DFT results

crystal, case, theory, remark, effective coordination number around Ta, average bond length l_av of Ta [angstrom], effective coordination number around O, average bond length l_av of O [angstrom]
"Y+Ta co-substituted Hf0.5Zr0.5O2 with the tetragonal P42/nmc structure (cation-site fractions: 12.5% Y, 12.5% Ta)", "stress-free, one quasi-random Hf12Zr12Y4Ta4O64 cell", r2SCAN+rVV10, -, 4.9, 1.952, 3.2, 2.133
tetragonal (P42/nmc) Hf0.5Zr0.5O2 with Al on 6.25% of the cation sites and Ta on 6.25% of the cation sites, "stress-free, one quasi-random Hf14Zr14Al2Ta2O64 cell", r2SCAN+rVV10, "the tetragonal cell is distorted, and is tetragonal only on average", 5.9, 2.006, 3.0, 2.090